Calculated properties

optB86b-vdW gives Ta2TiWSi4 (Pmm2) a DOS within ~0.2 eV of EF of 0.440 states/eV per atom.

HISS predicts that Ni7Co (Fm-3m) (remark: doubtful) has a DOS within ~0.2 eV of EF of 0.304 states/eV per atom.